Calculated properties

Compound; Symmetry; System; Theory; Remark; Result
α-cristobalite SiO2(101) slab terminated by 4.9 single Si–OH groups per nm² of surface; -; "etch step (*O)SiF3 + HCl(g) + NH3(g) → *OH + NH3(g) + SiClF3(g) (HCl breaking the last Si-O back bond, with NH3 as the proton's relay; once the site has reacted with 2 HF), 1.63 nm² surface cell"; transition-state theory on HSE06-D3(BJ)//r²SCAN+rVV10 with a CCSD(T) cluster correction; "r2SCAN+rVV10 missed its lab check on barriers; a higher saddle may lie on the way; a proton is already shared or passed in the adsorbed state; the products lie above the transition state; the saddle covers only a later part of the step"; "log₁₀ of the surface reaction rate constant k (s⁻¹) from the adsorbed state at 25 °C -14.2; log₁₀ of the surface reaction rate constant k (s⁻¹) from the adsorbed state at 250 °C -2.8; log₁₀ of the surface reaction rate constant k (s⁻¹) from the adsorbed state at 600 °C 3.3"
free-standing wurtzite (P6_3mc) GaN(0001) slab with 7 cation layers; -; 2×2 cell, 3 OH⁻ on the positive face and 3 H⁺ on the negative face, 1 Al substituting Ga per 35 Å² cell, dopants in the middle layers; r²SCAN+rVV10; not checked against measurements; "mean change on doping in the bond vectors of cation layer 1, counted from the polarization's positive face 0.00 Å; mean change on doping in the bond vectors of cation layer 2, counted from the polarization's positive face 0.00 Å; mean change on doping in the bond vectors of cation layer 3, counted from the polarization's positive face 0.02 Å; mean change on doping in the bond vectors of cation layer 4, counted from the polarization's positive face 0.03 Å; mean change on doping in the bond vectors of cation layer 5, counted from the polarization's positive face 0.01 Å; mean change on doping in the bond vectors of cation layer 6, counted from the polarization's positive face 0.00 Å"
C; Fd-3m; Zr on C's site, charge -1, spin 1/2, about D2d symmetry, nucleus: Zr with 12 C at 1.93 to 2.60 Å, part of the defect and with the most spin; r²SCAN on HSE06 geometries; not checked against measurements; quadrupole interaction constant eQV_zz/h for zirconium-91 -16.9 MHz
GaAs (gallium monoarsenide); -; N-O pair (NAs–OAs), charge 0, spin 1/2, about Cs symmetry, nucleus: As with 4 Ga at 2.45 to 2.46 Å, 6.28 Å from the atom with the most spin, mean of 2 alike; DD-PBE0 on HSE06 geometries; this charge is never the stable one; local spin population from Voronoi analysis 0.016 electrons
TiO2; P42/mnm; rutile-type structure, in shear on (010) along [001], other stresses relaxed; DFT-r2SCAN; on a k-mesh that may miss the band edges; "calculated band-gap energy under 0% shear deformation 2.21 eV; calculated band-gap energy under 1.4% shear deformation 2.21 eV"
uncovered (111) face of aluminum; -; "F atom (in F3S, which has no bond to the surface; bonded to S; F-S 1.58 Å; one of 2 alike) of reacted SF6 (split into F3S (with no bond to the surface) and 3 × F (on Al)), at a coverage of 0.91/nm²"; r²SCAN ΔSCF on r²SCAN+rVV10 geometries; "its lab check passed, but had no case like this; other products may be lower; a charge-transfer final state, so the main line may lie higher"; E_B(F 1s) (E_F = 0, calibrated to one experimental line) 686.48 eV
hexagonal La2O3; P-3m1; Zr on La's site next to interstitial H, charge 0, C1 but nearly Cs symmetry, local vibrational mode: the highest of 5; RPBE at r²SCAN's lattice; the structure may be metastable in r2SCAN; harmonic frequency calculated in the 70-atom host supercell with one k-point 1057 1/cm
GaP (gallium monophosphide); F-43m; under (111)[1-10] shear, all other stress components relaxed; DFT-PBEsol; the same calculation in r2SCAN missed its lab check; ideal shear strength τ_max (first peak of true stress vs. strain) 7.76 GPa
the reaction HCHO* → HCO* + H* on Mo(110) precovered with 10.7 O per nm²; -; 1.12 nm² cell; RPBE//rev-vdW-DF2; "the layer has a lower arrangement that the search missed; any barrier to entering the layer is left out"; apparent activation barrier, referenced to the gas-phase reactant -0.23 eV
vapor-phase conversion of AlH(C2H5)2 and SiH4 into AlH2(C2H5) and SiH3CH2CH3 by exchange of ligands; -; -; transition-state theory with Eckart tunneling on PBE0-D3(BJ)//ωB97X-D3(BJ); not checked against measurements; "common logarithm of the high-pressure limiting rate coefficient in cm³ molecule⁻¹ s⁻¹ at 100 °C -24.9; common logarithm of the high-pressure limiting rate coefficient in cm³ molecule⁻¹ s⁻¹ at 200 °C -22.7; common logarithm of the high-pressure limiting rate coefficient in cm³ molecule⁻¹ s⁻¹ at 300 °C -21.1; common logarithm of the high-pressure limiting rate coefficient in cm³ molecule⁻¹ s⁻¹ at 400 °C -20.0"
gaseous TaBr5; -; name: tantalum pentabromide; binary-encounter-Bethe (BEB) theory on G0W0 levels//ωB97X-D3(BJ); not checked against measurements; "total electron impact ionisation cross-section at 100 eV 24.1 Å²; total electron impact ionisation cross-section at 200 eV 18.0 Å²; total electron impact ionisation cross-section at 500 eV 10.1 Å²; total electron impact ionisation cross-section at 1000 eV 5.98 Å²"
uncharged aqueous species [Au(C2H8N2)(OH)]; -; "linear, singlet, ligand bound by 1 amine N; ligand, in any protonation state: ethylenediamine"; B3LYP-D4/C-PCM with no outer waters; -; "gold–amine nitrogen bond length 2.073 Å; r(Au-OH) 2.019 Å"
Co(0001), with a full layer of H in fcc hollows; -; "band of the up-and-down vibration of H bonded to three Co (mixed with the in-plane vibration of H bonded to three Co; 16 modes per cell), 0.8 nm² cell"; rev-vdW-DF2; not checked against measurements; integrated IR absorption intensity per cell, polarised along the surface normal 0.1 km/mol
5-layer stack of InSe in AbbA CaaC BccB CaaC AbbA stacking; -; stacking sequence read from the bottom up, capital letters denote anions; HSE06-D3(BJ) on r²SCAN+rVV10 geometries; not checked against measurements; "electrostatic potential jump from the vacuum below to the vacuum above 0.0 mV; out-of-plane 2D polarization (positive upward) 0.000 pC/m"
intermediate of the gas-phase protolysis Pt(CH3)2CpCl + HCl → Pt(CH3)CpCl2 + CH4; -; singlet state, with the old Pt-C and the new H-C as its only reacting bonds; PBE0-D3(BJ)//ωB97X-D3(BJ); not checked against measurements; ΔH(298 K) relative to separated reactants 130.6 kJ/mol
aqueous reaction of NH3 with Si(NH2)3–NH2 (a molecular model of silicon nitride) to cleave the Si–N linkage; -; 3 extra explicit H2O, [etchant] = 1 M, associative pathway; ωB97M-V/SMD//B3LYP-D4; "this method missed its lab check; ωB97M-V's Si-N barriers are far below those from measured etch rates"; "gas-phase electronic component of the free-energy barrier at 25 °C 91.9 kJ/mol; contribution of implicit solvation to the free energy of activation at 25 °C -94.3 kJ/mol; vibrational zero-point term in the activation Gibbs energy at T = 25 °C 14.0 kJ/mol; thermal enthalpy term in the activation free energy at 25 °C -8.5 kJ/mol; contribution of the entropy of activation to ΔG‡ at 25 °C (−TΔS‡) 68.7 kJ/mol"
4H-carborundum; -; S-Si pair (SC–SiC), 4H polytype, charge 0, C1 symmetry, local vibrational mode: the highest of 3, in a phonon gap; HSE06 at r²SCAN's lattice; its lab check passed, but had no case like this; ω_harm 687 1/cm
a shorted capacitor of polar (Pca21) ZrO2 (001) between W(110) electrodes; -; 8 cation planes thick, bcc W strained to fit the film, abrupt single-domain model, polarization counted from cubic fluorite, with 1 O removed for each outermost cation at its top interface, polarized toward the top interface; PBEsol with a finer k-mesh on r²SCAN+rVV10 geometries; the same calculation in HSE06 missed its lab check; "electron injection barrier at the electrode from which the polarization points away 1.16 eV; electron barrier Φ_e at the interface with positive bound polarization charge 0.41 eV; hole SBH at the interface on the tail side of the polarization vector 2.69 eV; p-type SBH (polarization into the interface) 3.45 eV"
Ta2C (ditantalum carbide); P-3m1; vacancy-assisted Cd migration, substitutional on the Ta site, paired with V_Ta; PBEsol on r²SCAN geometries; "not checked against measurements; activation energies built on it missed their lab check"; "activation energy for migration within the (001) plane 3.95 eV; upper bound on the 3D migration barrier 6.20 eV; E_saddle,max (solute hops) − E_min (solute–vacancy pair) 2.21 eV"
amorphous oxide of Ga and Zn in the atomic ratio 1:2; -; "O atom (bonded to 1 Ga and 2 Zn; 3.97 Å from the defect) at interstitial H (charge +1; as a hydroxyl; nearest metals Zn at 2.4 Å, Zn at 2.5 Å, Zn at 2.6 Å, Zn at 3.2 Å and Zn at 3.2 Å)"; LAK on r²SCAN geometries; "such values missed their lab check; a learned potential made the glass"; ¹⁷O quadrupole coupling C_Q (eQV_zz/h) 4.52 MHz
gaseous Ir(Me-amd)(cod); -; name: (1,5-cyclooctadiene)(N,N'-dimethylacetamidinato)iridium; binary-encounter-Bethe (BEB) theory on G0W0 levels//ωB97X-D3(BJ); not checked against measurements; "total electron impact ionisation cross-section at 8 eV 0.583 Å²; total electron impact ionisation cross-section at 10 eV 2.62 Å²; total electron impact ionisation cross-section at 12 eV 5.32 Å²; total electron impact ionisation cross-section at 15 eV 10.8 Å²; total electron impact ionisation cross-section at 20 eV 21.2 Å²; total electron impact ionisation cross-section at 30 eV 35.4 Å²"
the gas-phase protolysis RuCl4 + HN(CH3)2 → Ru(N(CH3)2)Cl3 + HCl; -; -; CCSD(T)//ωB97X-D3(BJ); "the same calculation in ωB97M-V missed its lab check on transition metals' reaction enthalpies; a ground state's spin is unsure"; Δ_rH(298 K) -61.6 kJ/mol
amorphous-phase Zr2Al2O7; -; reaction Zr-O + HBr → Zr-Br + H-O of one molecule with one Zr-O bond, site: 2.19 Å Zr–O bond (typical), attacked Zr CN 7 (O), leaving O with 1 Al and 3 Zr neighbours at 101°, 105° and 114° to the bond, transition state; r²SCAN+rVV10; "a learned potential made the glass; other bonds change too; the highest of 2 saddles; the attacked bond doesn't fully break"; "imaginary frequency (rest of the glass fixed) 609 1/cm; r(Zr_attacked–O_leaving) 2.16 Å; Zr···Br separation of the attacked centre and the guest molecule's Br 2.90 Å; separation of the migrating hydrogen from the molecule-derived bromine 1.49 Å; distance between the leaving-group oxygen and the transferring hydrogen 2.41 Å"
a single Mg adatom on Au(111); -; -; r²SCAN+rVV10; -; energy change on swapping places with a surface atom -0.324 eV
NH2/NH-terminated β-Si3N4(0001) (6.0 and 6.0 nm⁻², respectively); -; "reaction N-H* + N-Ta(NMe2)4* → (N)2Ta(NMe2)3* + HNMe2 (later ligand exchange; following N-H* + Ta(NMe2)5 → N-Ta(NMe2)4* + HNMe2; the grafted Ta is bonded to one NH of the surface), 1.50 nm² supercell"; HSE06-D3(BJ)//r²SCAN+rVV10; may be largely strain; "calculated E_gap (thin slab, incl. surface states, after reaction, any gas product removed) 3.64 eV; slab HOMO energy vs. vacuum after reaction (any gas-phase product removed) -4.81 eV; vacuum-referenced LUMO level of the slab after the step and desorption of any gaseous product -1.18 eV"
gas-phase ligand exchange Cu(hfac)(cod) + BH3 → CuH(cod) + BH2OC(CF3)(CHC(CF3)(O)); -; cod: 1,5-cyclooctadiene, hfac: hexafluoroacetylacetonate; ωB97M-V//ωB97X-D3(BJ); not checked against measurements; enthalpy change at 298 K from the separated reactants to the singlet activated complex of step 2 of 2 71.5 kJ/mol
MoSi2 (moly disilicide); I4/mmm; free-standing (110) nanofilm (thickness 2.94 nm), thickness: 13 atomic layers, adsorbate: H (ordered, top side only), coverage: 5.6 atoms/nm²; PBEsol on rescaled r²SCAN geometries; -; electronic density of states D(E_F) per atom of the conducting material 0.190 states/(eV atom)
zinc-blende ZnSe; F-43m; F on Se's site, charge +1, F relaxed off the site, no free-carrier scattering, 1e20 defects/cm³, 300 K, relaxation-time approximation; r²SCAN + T-matrix and Boltzmann transport; "this method missed its lab check on dopants that give free carriers; the defect's scattering is probably a little low; rough, as a distortion around the defect is nearly unstable"; "frequency at which the cumulative κ_L reaches 50% of its total 1.3 THz; MFP below which phonons contribute 50% of the lattice thermal conductivity 45 nm"
zinc-blende boron nitride; -; C-vacancy pair (CB–VN), charge +1, spin 1/2, about C3v symmetry, nucleus: B with 4 N at 1.56 Å, 3.7 Å from the atom with the most spin, mean of 3 alike; r²SCAN on HSE06 geometries; in a test radical the isotropic part was over 25% off the all-electron value; "isotropic hyperfine parameter a for ¹¹B 3.51 MHz; ¹¹B anisotropic hyperfine constant b (A∥ = a + 2b) 0.62 MHz"
an O vacancy with added 2 H near the interface of SiO2 on Si(001) (model 3); -; 0.4 Å into the amorphous SiO2 from interface 1; DFT-r2SCAN; "one site in one model; not checked against measurements"; "binding energy (positive if bound) relative to 2 separate atoms of interstitial H 5.4 Å into the amorphous SiO2 (Fermi level at the VBM of Si) 2.21 eV; binding energy (positive if bound) relative to 2 separate atoms of interstitial H 5.4 Å into the amorphous SiO2 (Fermi level at mid-gap of Si) 2.97 eV; binding energy (positive if bound) relative to 2 separate atoms of interstitial H 5.4 Å into the amorphous SiO2 (Fermi level at the CBM of Si) 3.73 eV"
the reaction CH* → C* + H* on Ir(111) precovered with 3.9 N per nm²; -; 1.03 nm² cell; rev-vdW-DF2; not checked against measurements; reaction energy with each species adsorbed separately 0.73 eV
gas-phase ligand exchange Ni(acac)2 + Al(CH3)2Cl → Ni(acac)Cl + Al(acac)(CH3)2; -; acac: acetylacetonate; transition-state theory with Eckart tunneling on ωB97M-V//ωB97X-D3(BJ); "not checked against measurements; in ωB97M-V at 300 °C it's limited by collisions, so only an upper bound; a ground state's spin is unsure; overstated, as the saddle lies below the reactants"; "log10 of the ratio of reaction rate to collision rate at 100 °C in the high-pressure limit 0.0; log10 of the ratio of reaction rate to collision rate at 200 °C in the high-pressure limit 0.0; log10 of the ratio of reaction rate to collision rate at 300 °C in the high-pressure limit -0.3; log10 of the ratio of reaction rate to collision rate at 400 °C in the high-pressure limit -1.1"